DFT results

| Compound | Symmetry | Case | Method | Result | experimental value |
|---|---|---|---|---|---|
| Co16FeGe7O32 | P-43m | - | r²SCAN | density 5.86 g/cm³; energy above competing phases 15 meV/atom; cohesive energy 4.99 eV/atom; states at Fermi level 0.25 per eV per atom | - |
| ilmenite-type silver antimonate | - | spin-restricted | r²SCAN | density 6.67 g/cm³; cohesive energy 3.92 eV/atom | - |
| WSeS | P-3m1 | - | r2SCAN+rVV10 | density 8.43 g/cm³; energy above competing phases 11 meV/atom; cohesive energy 5.48 eV/atom | - |
| half-Heusler GdNiBi | - | - | GGA-PBEsol | density 10.63 g/cm³; energy above competing phases -61 meV/atom | - |
| ThGa2 | P6/mmm | - | r²SCAN | density 9.27 g/cm³; energy above competing phases 6 meV/atom; cohesive energy 4.61 eV/atom; states at Fermi level 0.19 per eV per atom | - |
| BZO (BaZrO3) | I4/mcm | - | r2SCAN+rVV10 | density 6.23 g/cm³; energy above competing phases -54 meV/atom; cohesive energy 7.02 eV/atom | BaZrO3 (cubic perovskite, Pm-3m): density = 6.24 g/cm³ |
| ordered GaAs0.875P0.125 | F-43m | - | r²SCAN | density 5.15 g/cm³; energy above competing phases 3 meV/atom; cohesive energy 3.35 eV/atom | - |
| Sr5Nb5O17 | Pnnm | - | r²SCAN | density 5.26 g/cm³; energy above competing phases -2 meV/atom; cohesive energy 6.50 eV/atom; states at Fermi level 0.14 per eV per atom | - |
| LaPd2Ga2 | P4/nmm | - | r²SCAN | density 8.31 g/cm³; energy above competing phases -13 meV/atom; cohesive energy 4.43 eV/atom; states at Fermi level 0.65 per eV per atom | - |
| Sr7CaSn8F48 | Fm-3m | - | r2SCAN0 | density 3.19 g/cm³; energy above competing phases 9 meV/atom | - |
| defect chalcopyrite cadmium gallium selenide | - | - | r2SCAN+rVV10 | density 5.28 g/cm³; energy above competing phases -18 meV/atom; cohesive energy 3.33 eV/atom | density = 5.32 g/cm³ (defect chalcopyrite) |
| Ag3AsSe3 | R3c | - | r2SCAN+rVV10 | density 6.55 g/cm³; energy above competing phases 20 meV/atom; cohesive energy 3.06 eV/atom | - |
| Mg2CuZn | Fm-3m | - | r²SCAN | density 4.56 g/cm³; energy above competing phases 90 meV/atom; cohesive energy 2.26 eV/atom; states at Fermi level 0.27 per eV per atom | - |
| V2ReOs | Fm-3m | - | r²SCAN | density 14.52 g/cm³; energy above competing phases 2 meV/atom; cohesive energy 6.65 eV/atom; states at Fermi level 0.72 per eV per atom | - |
| Er2ZnS4 | Pnma | - | r²SCAN | density 5.37 g/cm³; energy above competing phases 13 meV/atom | - |
| HfZr2N3 | P-3m1 | - | r²SCAN | density 9.37 g/cm³; energy above competing phases 37 meV/atom; cohesive energy 7.29 eV/atom; states at Fermi level 0.31 per eV per atom | - |